{"formula": "gas-phase reaction SO2Cl2 → SO2Cl + Cl", "xc": "CCSD(T)//PBE0-D3(BJ)", "remark": "not checked against measurements", "bond dissociation enthalpy at 298 K [kJ mol⁻¹]": 245.4}
{"formula": "gas-phase reaction GeMe3Br → GeMe3 + Br", "xc": "ωB97M(2)//PBE0-D3(BJ)", "bond dissociation enthalpy at 298 K [kJ mol⁻¹]": 380.4}
{"formula": "gas-phase reaction CuCl(PH3) → CuCl + PH3", "xc": "CCSD(T)//PBE0-D3(BJ)", "bond dissociation enthalpy at 298 K [kJ mol⁻¹]": 178.1}
{"formula": "gas-phase reaction IrCp(CO)(SMe2) → IrCp(SMe2) + CO", "xc": "r²SCAN-D4//PBE0-D3(BJ)", "remark": "not checked against measurements; a ground state's spin is unsure", "bond dissociation enthalpy at 298 K [kJ mol⁻¹]": 305.0}
{"formula": "gas-phase reaction Ta(vinyl)Cl4 → TaCl4 + vinyl", "xc": "r²SCAN-D4//PBE0-D3(BJ)", "remark": "not checked against measurements", "bond dissociation enthalpy at 298 K [kJ mol⁻¹]": 250.5}
{"formula": "gas-phase reaction ZnH(OiPr) → ZnH + OiPr", "xc": "ωB97M-V//PBE0-D3(BJ)", "remark": "not checked against measurements; unsure, as CCSD(T) disagrees", "bond dissociation enthalpy at 298 K [kJ mol⁻¹]": 369.8, "Gibbs free energy change of the reaction at 298 K and 1 bar [kJ mol⁻¹]": 324, "Gibbs free energy change of the reaction at 500 K and 1 bar [kJ mol⁻¹]": 291, "Gibbs free energy change of the reaction at 700 K and 1 bar [kJ mol⁻¹]": 258}
{"formula": "gas-phase reaction SnCl3(StBu) → SnCl3 + StBu", "xc": "r²SCAN-D4//PBE0-D3(BJ)", "remark": "not checked against measurements", "bond dissociation enthalpy at 298 K [kJ mol⁻¹]": 260.0}
{"formula": "gas-phase reaction CoCp(C2Me2)(CO) → CoCp(C2Me2) + CO", "case": "C2Me2: 2-butyne", "xc": "PBE0-D3(BJ)", "remark": "this method missed its lab check; a ground state's spin is unsure", "bond dissociation enthalpy at 298 K [kJ mol⁻¹]": 83.3, "reaction entropy at 298 K and 1 bar [J/(mol K)]": 178}
{"formula": "gas-phase reaction TiI → Ti + I", "xc": "ωB97M(2)//PBE0-D3(BJ)", "remark": "a ground state's spin is unsure", "bond dissociation enthalpy at 298 K [kJ mol⁻¹]": 279.3}
{"formula": "gas-phase reaction CoCl2(C2H4) → CoCl2 + C2H4", "xc": "CCSD(T)//PBE0-D3(BJ)", "remark": "a large T1 diagnostic", "bond dissociation enthalpy at 298 K [kJ mol⁻¹]": 49.1}
{"formula": "gas-phase reaction SiCl3(NEt2) → SiCl2(NEt2) + Cl", "xc": "PBE0-D3(BJ)", "bond dissociation enthalpy at 298 K [kJ mol⁻¹]": 450.3, "reaction entropy at 298 K and 1 bar [J/(mol K)]": 144}
{"formula": "gas-phase reaction WBr5 → WBr4 + Br", "xc": "ωB97M(2)//PBE0-D3(BJ)", "remark": "spin-orbit coupling is treated only roughly", "bond dissociation enthalpy at 298 K [kJ mol⁻¹]": 203.5}
{"formula": "gas-phase reaction MoO2H2 → MoO2H + H", "xc": "PBE0-D3(BJ)", "remark": "not checked against measurements", "bond dissociation enthalpy at 298 K [kJ mol⁻¹]": 286.8, "reaction entropy at 298 K and 1 bar [J/(mol K)]": 123}
{"formula": "the gas-phase reaction Rh(allyl)(CO)3 → Rh(CO)3 + allyl", "xc": "CCSD(T)//PBE0-D3(BJ)", "remark": "not checked against measurements; the program warned about an electronic state", "bond dissociation enthalpy at 298 K [kJ mol⁻¹]": 249.5}
{"formula": "gas-phase reaction WOCl4(PH3) → WOCl4 + PH3", "xc": "r²SCAN-D4//PBE0-D3(BJ)", "remark": "this method missed its lab check", "bond dissociation enthalpy at 298 K [kJ mol⁻¹]": 38.5}
{"formula": "the gas-phase reaction GaMe2(CF3) → GaMe2 + CF3", "xc": "ωB97M-V//PBE0-D3(BJ)", "remark": "not checked against measurements", "bond dissociation enthalpy at 298 K [kJ mol⁻¹]": 325.1, "Gibbs free energy change of the reaction at 298 K and 1 bar [kJ mol⁻¹]": 280, "Gibbs free energy change of the reaction at 500 K and 1 bar [kJ mol⁻¹]": 247, "Gibbs free energy change of the reaction at 700 K and 1 bar [kJ mol⁻¹]": 215}